Crystal & Symmetry & System & Theory & Electron effective mass [m_e] \\
\hline
CaH12O6Br2 & P321 & - & vdW-DF-cx & 0.40 \\
Zn2SnGeO6 & C2/m & +2% uniaxial strain along [001], other dimensions held & DFT-PBEsol & 0.21 \\
β-Ge$_3$N$_4$ & P6$_3$/m & uniaxial strain ε = +1.6% along [0001] & DFT-PBE & 0.23 \\
monoclinic Y$_2$AlBN$_4$ & Cm & - & DFT-PBE & 0.36 \\